First-principles data

When an O atom (bonded to 2 In and 1 Ga; 3.77 Å from the defect) at an O vacancy (charge 0; the missing O was bonded to 2 In and 1 Ga; nearest metals Ga at 1.8 Å, In at 1.8 Å, In at 2.7 Å, Ga at 2.9 Å and Zn at 3.3 Å) in low-density amorphous structure of InGaZnO4 at 5.53 grams per cubic centimetre is calculated with r²SCAN (remark: such values missed their lab check; a learned potential made the glass), the NQCC C_Q for ¹⁷O is 3.79 MHz and the η (EFG) is 0.11.
We ran scalar-relativistic r2SCAN on the isolated neutral Na–Sc diatomic system (lowest electronic state found, interaction energy divided by the bare nuclear Coulomb repulsion) (remark: not checked against measurements) and found that its screening function χ at an internuclear separation of 0.9 Å is 0.0234, its screening function χ at an internuclear separation of 1 Å is 0.0180, its screening function χ at an internuclear separation of 1.1 Å is 0.0136, its screening function χ at an internuclear separation of 1.2 Å is 0.0101, its screening function χ at an internuclear separation of 1.3 Å is 0.00748 and its screening function χ at an internuclear separation of 1.4 Å is 0.00549.
We ran r²SCAN on an O atom (bonded to 2 In and 2 Ga; 3.77 Å from the defect) at an O vacancy holding one H (charge -1; as H on metal; the missing O was bonded to 2 In and 2 Ga; nearest metals Ga at 1.9 Å, Ga at 2.4 Å, In at 2.5 Å, In at 2.6 Å and In at 2.7 Å) in non-crystalline In-Ga oxide of metal composition In:Ga = 1:2 (remark: such values missed their lab check; a learned potential made the glass; metals trap two of the electrons, and in HSE06 such forms are almost never as stable as charge +1) and found that its NQCC C_Q for ¹⁷O is -1.96 MHz and its η (EFG) is 0.64.
We ran optB88-vdW//rev-vdW-DF2 on loss of one Cl atom from adsorbed AlCl2 to the surface, forming AlCl* and Cl*, on Al-terminated CuAl2(001) (θ phase) (remark: the same calculation in rev-vdW-DF2 missed its lab check) and found that its activation energy (E_a) relative to the adsorbed reactant state is 0.45 eV.
We ran RPBE//rev-vdW-DF2 on Al(C2H5)F* → Al(C2H5)* + F* on Al/Ir-terminated IrAl(110) and found that its activation energy (E_a) relative to the adsorbed reactant state is 0.78 eV.
When the recoil ejection of NH2 from the surface of amorphous Si2N2O with 1.7 NH2, 3.4 OH and 3.4 NH per nm² (center-of-mass impulse on NH2 along the outward normal, with its N atom 0.66 Å below the highest atom and 1 N-Si bond to the substrate, cell area 1.18 nm², T = 0 K) is calculated with r²SCAN (remark: a learned potential made the glass), the interatomic distance in the N–Si bond to the surface before momentum transfer is 1.71 Å, the mean N-H bond length within the group (before the kick) is 1.01 Å, the total Bader charge of the group before recoil is -0.76 e, the q(N) of the kicked atom (Bader partitioning, before recoil) is -1.63 e and the mean Bader charge on the bonded Si neighbors before the kick is 3.16 e.
When Gd-doped wurtzite Ga0.75Sc0.25N with Gd on 4.17% of cation sites (fully relaxed, single Ga34Sc12Gd2N48 SQS) is calculated with r²SCAN (remark: not checked against measurements), the unit-cell dimension a is 3.303 Å and the c-axis length is 5.223 Å.
When the reaction HexSH → C6H13S* + H* (by S-H scission; HexSH = hexanethiol) on amorphous HfO2 with 6.7×10¹⁴ OH/cm² (lateral cell area 1.19 nm², under 10 Pa of gas) is calculated with transition-state theory on HSE06-D3(BJ)//r2SCAN+rVV10 (remark: r2SCAN+rVV10 missed its lab check on sticking probabilities; one patch of a glass that a learned potential made; other bonds change too; the product can fall back, so it assumes a further step that takes 1 s; with estimated vibrations), the log10 of the site-normalized net reaction rate in s⁻¹ at 150 °C, with competing channels neglected is -3.1, the log10 of the site-normalized net reaction rate in s⁻¹ at 250 °C, with competing channels neglected is -3.5, the log10 of the site-normalized net reaction rate in s⁻¹ at 350 °C, with competing channels neglected is -5.3 and the log10 of the site-normalized net reaction rate in s⁻¹ at 450 °C, with competing channels neglected is -6.6.
We ran r²SCAN on the Rh_Hf defect in ordered Hf0.5Zr0.5O2 in Pc, #7 (ordered alloy, lowest-energy configuration for each charge state) (remark: not checked against measurements) and found that its Ω_rel at q = 0 is -0.3 Å3.
We ran HSE on oxygen interstitial defect in a-In-Ga-O, In/Ga = 3/1 (at a site where it rests at charge 0 as a peroxide ion, with O bonded to In at 2.16 Å, In at 2.25 Å, In at 2.45 Å, and O bonded to Ga at 2.01 Å, In at 2.10 Å) (remark: a learned potential made the glass; not checked against measurements, and a related check on crystals missed; the RPA puts such levels lower in energy; one site in one model) and found that its trap depth E_c − E_t (0/2−) is 0.50 eV.
When an O atom (bonded to 2 Ga and 1 Zn; 3.12 Å from the defect) at interstitial H (charge -1; as a hydroxyl; nearest metals Zn at 2.3 Å, Ga at 2.3 Å, Ga at 2.5 Å, Ga at 3.2 Å and Zn at 3.3 Å) in non-crystalline Ga-Zn oxide of metal composition Ga:Zn = 1:1 is calculated with r²SCAN (remark: such values missed their lab check; a learned potential made the glass; it may ionize in a larger cell; metals trap two of the electrons, and in HSE06 such forms are almost never as stable as charge +1; includes a lasting rearrangement of the glass), the NQCC C_Q for ¹⁷O is 5.66 MHz and the η (EFG) is 0.81.
When Ga-substituted polar orthorhombic HfO2 with Ga on 18.8% of cation sites and 4.69% of the O sites vacant to compensate it (zero stress, one Hf26Ga6O61 SQS supercell, best unconstrained minimum-energy path found for switching 32 f.u.) is calculated with r²SCAN (remark: not checked against measurements), the switching barrier E_b is 80.0 meV per formula unit.